formula	symmetry	system	functional	calculated band-gap energy [eV]
SnS2	-	sheet, +1.6% uniaxial strain along a shortest lattice vector	HSE06@PBE	2.26
In4Sb3As	P3m1	-	PBE+D3	0.00